formula  symmetry  system  method  remark  energy barrier for dissociating gaseous CH4 on the surface (r²SCAN) [eV]  CH4 dissociation barrier relative to the adsorbed molecule at the r2SCAN level [eV]  DFT-r2SCAN transition-state energy for bond cleavage in CH4 [eV]
CuGa2AsS2  I-4m2  (100) surface  DFT (r2SCAN)  on (100), C next to Ga, H to S  1.301  1.42  1.30